Calculated properties

crystal & symmetry & case & functional & remark & result \\
\hline
monoclinic ZrO2 & - & Ba on the Zr site (Ba_Zr), net magnetization 1 μB (q = +1), 0 μB (q = 0) & DFT-r2SCAN & the same atoms are lower as another defect; the host also self-traps holes; such energies were too low in their lab check & E_abs for hole photoemission to the valence band from q = +1 (vertical) 1.39 eV \\
PO adsorbed on Rh(100) & - & - & optB88-vdW//rev-vdW-DF2 & the same calculation in rev-vdW-DF2 missed its lab check & energy of formation from H2O(g), PH3(g) and H2(g) -2.70 eV \\
2H-WSe2 & - & P on the Se site (P_Se), net magnetization 1 μB (q = 0), 0 μB (q = -1) & DFT-r2SCAN & depends on the cell's size; this method missed its lab check & (-/0) acceptor level above the valence band 0.07 eV; (-/0) acceptor level below the conduction band 1.01 eV \\
α-Al2O3 & - & native Al interstitial (Al_i), net magnetization 0 μB (q = +3), 1 μB (q = +2) & DD-r²SCAN & one charge is never the lowest (negative U) & mass-weighted displacement ΔQ between charge states +3 and +2 2.87 amu^½ Å; maximum ionic displacement between the +3 and +2 charge states 0.30 Å \\
cubic diamond (C) & - & B-C pair (B_C–C_i), most stable configuration of each charge state & DFT-HSE06 & the spin is unsure & ε(0/-1) − E_VBM at ΔV/V = -1.5% (hydrostatic) 2.440 eV; ε(0/-1) − E_VBM at ΔV/V = +1.5% (hydrostatic) 2.341 eV; defect level (0/-1) above Ev with -2% biaxial strain in the (001) plane, in the energetically preferred orientation 2.121 eV; defect level (0/-1) above Ev with +2% biaxial strain in the (001) plane, in the energetically preferred orientation 1.943 eV; defect level E(0/-1) − Ev in the most stable orientation, uniaxially stressed along [110] to -1% strain 2.323 eV; defect level E(0/-1) − Ev in the most stable orientation, uniaxially stressed along [110] to +1% strain 2.402 eV \\
rock salt Al0.67Sc0.33N with C on 2.08% of the anion sites and O on 2.08% of the anion sites & - & no applied stress, one SQS realization with cell contents Al32Sc16CN46O & DFT-r2SCAN & the same calculation in r2SCAN+rVV10 missed its lab check & energy relative to the wurtzite phase 153.4 meV per formula unit \\
Si–N bond cleavage by H3PO4 together with H3O⁺ in the silicon nitride cluster model Si(NH2)(OH)2-N(SiH3)2 in aqueous solution & - & microsolvated by 3 additional H2O, c(preassociated etchant) = 1 mol/L, associative path & ωB97M-V/SMD//B3LYP-D4 & this method missed its lab check; probably overstates the barrier, as another protonated group would leave first; ωB97M-V's Si-N barriers are far below those from measured etch rates & Gibbs energy of activation at 25 °C taken as the largest increase from the reactants or any preceding minimum 47.9 kJ mol⁻¹; log₁₀(k_TST/s⁻¹) per bond (25 °C, [preassociated etchant] = 1 M) 4.4 \\
substitutional Nb on the In site in freestanding InSe monolayer & - & - & r²SCAN+rVV10 & a lower bound, as the guest's own compounds aren't counted; not checked against measurements & neutral defect formation energy (In-rich, Nb from bcc Nb) 1.69 eV; neutral defect formation energy (Se-rich, Nb from bcc Nb) 0.49 eV \\
MgO & Fm-3m & F on O's site next to F on O's site, charge +1, spin 1/2, about D2h symmetry, nucleus: F with 4 Mg at 2.03 to 2.19 Å, part of the defect, 2.4 Å from the atom with the most spin, mean of 2 alike & PBEsol on HSE06 geometries & this charge is never the stable one & Voronoi atomic spin population ρ 0.074 electrons \\
amorphous Al2O3 film on a β-Ga2O3(-201) substrate & - & O atom (bonded to 3 Ga at 1.87 to 1.99 Å; 2.9 Å from the defect's centre; 3.1 Å into the β-Ga2O3 from the interface) at an O vacancy (charge +2; 3.1 Å into the β-Ga2O3 from the interface) in a stack & PBEsol ΔSCF on HSE06 geometries & atoms' shifts narrowly missed their lab check; one small model of the interface; the glass has partly ordered & XPS binding-energy shift of O 1s from the same atom's defect-free value 0.86 eV; O 1s initial-state shift referenced to the same atom without the defect 0.91 eV; final-state relaxation contribution to the O 1s BE shift vs. the same atom with no defect -0.05 eV \\
clean Ni(111) & - & ordered monolayer of the sulfonic acid C6H6O3S (R-SO3H → RSO3* + ½ H2, R = phenyl), coverage 3.21 molecules nm⁻², 1 per surface cell & rev-vdW-DF2 & not checked against measurements & average reaction energy per adsorbate (uncoated surface and gas as reference, negative = favourable) -1.37 eV; ΔE_rxn per unit area (vs uncoated surface + gas, negative if exothermic) -4.4 eV/nm²; work function Φ of the uncoated substrate 5.36 eV \\
PH3 on the fluorinated hexagonal La2O3(0001) surface (F coverage 15.0 per nm²) & - & undissociated, 0.83 molecules/nm² & r²SCAN+rVV10 & one of several forms of this termination; the surface is metastable, as it has a lower form & substrate deformation energy E_def,sub 0.03 eV; deformation energy of the adsorbate 0.02 eV; ΔE_int of the deformed adsorbate and slab -0.51 eV; non-local van der Waals contribution to the adsorption energy -0.12 eV; zero-point vibrational energy difference upon adsorption 0.05 eV; highest adsorbate harmonic frequency 2448 cm-1 \\
amorphous InGaZnO4 of low density (5.24 g/cm³) & - & Zn atom (with a share of the trapped electrons; neighbours O at 1.94, 1.97 and 2.12 Å; nearest metal Ga at 2.47 Å; 1.73 Å from the defect) at an O vacancy holding one H (charge -1; as H on metal; the missing O was bonded to 1 In, 1 Ga and 1 Zn; nearest metals Ga at 1.5 Å, Zn at 1.7 Å, In at 2.3 Å, Zn at 3.0 Å and Zn at 3.3 Å) & DFT-r2SCAN & such values missed their lab check; a learned potential made the glass; it may ionize in a larger cell; metals trap two of the electrons, and in HSE06 such forms are almost never as stable as charge +1 & ⁶⁷Zn NQCC (C_Q) -18.3 MHz; electric field gradient asymmetry parameter 0.80 \\
non-crystalline In-Ga oxide of metal composition In:Ga = 2:1 & - & O atom (bonded to 2 In and 2 Ga at 1.97 to 2.18 Å), no defects, quench #3 & LAK on r²SCAN geometries & such values missed their lab check; a learned potential made the glass & nuclear quadrupole coupling constant C_Q of ¹⁷O -2.05 MHz \\
As dangling bond backed by two Ga and one As, near the Al2O3/As-terminated GaAs(001) interface & - & 1.6 Å into the GaAs from interface 2, the lower As-terminated (001) face of GaAs against Al2O3, total charge 0, reaction: As-H + H2O → As-OH + H2 & DFT-r2SCAN & one path at one site in one model; an end point may not be fully relaxed; not checked against measurements & E_final − [E(isolated neutral passivated site) + E(H2O, gas)] -0.15 eV \\
alpha-quartz SiO2 & P3221, No. 154 & S-Zr pair (S_O–Zr_Si), total spin moment of 0 μB in the +2 charge state and 1 μB in the +1 charge state, with a metastable structure in the +1 charge state & HISS & it has rearranged away from the named sites & mass-weighted displacement ΔQ between charge states +2 and +1 12.64 amu^½ Å; maximum ionic displacement between the +2 and +1 charge states 1.11 Å \\
N_O near the a-HfO2/a-In3GaZn2O8 interface & - & layer: amorphous HfO2, distance from interface 1: 0.5 Å, bonded atoms: 2 Hf + 1 In + 1 Zn & TASK & one site in one model; includes a wider rearrangement of the stack; the same calculation in HSE06 missed its lab check & effective Hubbard correlation energy U of the defect at charge 0 -0.29 eV \\
In2O3 in the amorphous phase & - & In atom (bonded to 6 O; to 5 O without the defect; 3.13 Å from the defect) at two interstitial H from a split H2 (charge 0; as one H on metal and a hydroxyl; the metals nearest to either H are In at 1.9 Å, In at 2.1 Å, In at 2.6 Å, In at 2.6 Å and In at 3.1 Å) & HSE06 on r²SCAN geometries & such values missed their lab check, which had only other elements; a learned potential made the glass; includes a lasting rearrangement of the glass & ¹¹⁵In quadrupolar coupling constant C_Q 265 MHz \\
Si40C44H60 model of a-SiC:H at 42 at% H & - & reaction Si-CH3 + HBr → Si-Br + CH4 of one molecule with one Si-CH3 bond, attack at Si in 4-fold C coordination, breaking a typical 1.86 Å bond to C, which has 3 H and 1 Si nearest neighbors and bond angles of 107°, 113° and 114° with that bond & r²SCAN+rVV10 & the glass is a bond-switching model & change in zero-point energy on forming the prereaction complex from the gas-phase molecule and the empty glass 0.04 eV; zero-point vibrational energy correction to ΔE_rxn (from the separated molecule and glass, by-product taken out to the gas phase) 0.08 eV \\
Si dangling bond (backed by two Si and one O) with As in place of the Si near the interface of HfO2/SiO2 on Si(001) & - & in the silicon layer, 0.5 Å away from interface 4 with SiO2, bottom (001) face & DFT-r2SCAN & one site in one model; shallow levels aren't counted & defect charge stable across the Si bandgap 0.00 e \\
gaseous SbMe2(OSiMe3) & - & name: dimethyl(trimethylsiloxo)antimony & G0W0@ωB97X-D3(BJ)//ωB97X-D3(BJ) & - & ionization energy of occupied level 1, counted from the highest, degenerate levels grouped 8.7 eV \\
substitutional N on the O site near the interface of Al2O3 on Al0.25Ga0.75N(0001) & - & N-face (000-1) Al0.25Ga0.75N/a-Al2O3 interface 2, site 2.9 Å into the Al2O3, bonded to 3 Al & DFT-HSE06 & one site in one model; this method missed its lab check & a_iso (14N, atom with the most spin, q = 0) 31.4 MHz \\
Mn adatom on Al(100) & - & - & DFT-PBEsol & the same calculation in r2SCAN+rVV10 missed its lab check on barriers & adatom migration barrier for hopping in the most favorable direction 1.064 eV; barrier for replacement of a surface-layer atom by the adatom (exchange process) 0.101 eV \\
diamond cubic Si & Fd-3m & interstitial Ca, charge 0, spin 1, about C3v symmetry, nucleus: Si with 4 Si at 2.34 to 2.49 Å and 1 Ca at 2.82 Å, 2.82 Å from the atom with the most spin, mean of 3 alike & DFT-HSE06 & probably depends on the cell's size; the isotropic part lacks core polarization & Si-29 contact hyperfine constant 2.15 MHz; anisotropic part b of the silicon-29 hyperfine interaction (where A∥ = a + 2b) -0.90 MHz \\
the aqueous oxidation of the Si-H bond of Si(SiH3)(OH)2-H (a cluster model of silicon) by ClO⁻ & - & 3 further explicit waters, etchant at 1 mol/L, multistep oxidation & ωB97M-V/SMD//B3LYP-D4 & this method missed its lab check; only the oxidant's O transfer was searched, and its Cl transfer may be much faster & gas-phase electronic contribution to ΔG‡ at 25 °C -76.2 kJ mol⁻¹; implicit solvation term in ΔG‡ (25 °C) 69.9 kJ mol⁻¹; ZPE correction to the activation free energy at 25 °C 13.4 kJ mol⁻¹; thermal contribution to the activation enthalpy (excluding zero-point energy) at 25 °C -4.6 kJ mol⁻¹; activation entropy term −TΔS‡ at 25 °C 64.5 kJ mol⁻¹ \\
isolated slab of 6 cation layers cleaved from bulk rutile SnO2 (P42/mnm) along the (110) plane & - & 2×1 cell, bare, 1 Ti_Sn per 43 Å² cell, dopants in the second cation layer & PBEsol on r²SCAN+rVV10 geometries & the same calculation in r2SCAN+rVV10 missed its lab check & ΔE_seg(Ti) referenced to the slab centre (favourable if < 0) -0.098 eV per Ti \\
the aqueous cleavage of the Si-N bond of Si(NH2)F2-N(SiH3)2 (a cluster model of silicon nitride) by HF with H3PO4 & - & 3 further explicit waters, etchant at 1 mol/L, its parts already together, associative path & ωB97M-V/SMD//B3LYP-D4 & this method missed its lab check; no saddle was found, so a constrained structure stands in for it & Eel(TS1, Si-F formation) − Eel(separated reactants) -32.6 kJ mol⁻¹ \\
non-crystalline Ga-Zn oxide of metal composition Ga:Zn = 5:1 & - & Ga atom (bonded to 4 O; 3.85 Å from the defect) at interstitial H (charge -1; as H on metal; nearest metals Ga at 1.6 Å, Ga at 1.6 Å, Ga at 2.9 Å, Ga at 3.0 Å and Ga at 3.3 Å) & DFT-r2SCAN & such values missed their lab check; a learned potential made the glass; usually not the lowest form at this charge & ⁷¹Ga quadrupole coupling constant (C_Q) 32.7 MHz; electric field gradient asymmetry parameter 0.39 \\
non-crystalline Ga-Zn oxide of metal composition Ga:Zn = 1:5 & - & O atom (bonded to 2 Ga and 1 Zn; 3.27 Å from the defect) at interstitial H (charge +1; as a hydroxyl; nearest metals Zn at 2.4 Å, Zn at 2.4 Å, Zn at 2.5 Å, Zn at 2.5 Å and Zn at 2.7 Å) & DFT-r2SCAN & such values missed their lab check; a learned potential made the glass & nuclear quadrupole coupling constant C_Q of ¹⁷O 4.59 MHz; electric field gradient asymmetry parameter 0.73 \\
4H-SiC(0001), with one F on each top Si atom & - & etch step (*C)3SiF + F(g) → (*C)2SiF2 + *C• (F• breaking the Si-C back bond, from the Si side), 0.98 nm² cell & r²SCAN+rVV10 & on the hexagonally stacked one of this polytype's two terraces & Si-F separation at the saddle point (bond formed in the reaction) 2.50 Å; Si-C separation at the saddle point (bond broken in the reaction) 1.89 Å; lower bound on ν‡, the imaginary frequency at the saddle point 210 cm-1 \\
amorphous In-Ga-Zn-O (In:Ga:Zn = 2:3:1) & - & In atom (bonded to 6 O; 3.84 Å from the defect) at an O vacancy with one H 2.9 Å away (charge -1; as H on metal; the missing O was bonded to 2 In and 2 Ga; the metals nearest to the vacant site are Zn at 0.9 Å, In at 2.2 Å, In at 2.4 Å, Ga at 2.6 Å and Zn at 3.4 Å) & HSE06 on r²SCAN geometries & such values missed their lab check, which had only other elements; a learned potential made the glass; metals trap two of the electrons, and in HSE06 such forms are almost never as stable as charge +1 & ¹¹⁵In quadrupolar coupling constant C_Q -272 MHz \\
orthorhombic Hf0.5Zr0.5O2(100) on amorphous SiO2 & - & Hf atom (bonded to 7 O at 2.05 to 2.60 Å and 1 Cl at 2.52 Å; bonded to the added Cl; 0.8 Å into the orthorhombic Hf0.5Zr0.5O2 from the interface) at an O vacancy with added Cl (charge -1; 0.6 Å into the orthorhombic Hf0.5Zr0.5O2 from the interface) in a stack & r²SCAN ΔSCF on HSE06 geometries & atoms' shifts narrowly missed their lab check; one small model of the interface; the alloy is an ordered stand-in; the frozen core made Hf's shifts 21% too large in test molecules & XPS binding-energy shift of Hf 4f from the same atom's defect-free value -0.39 eV \\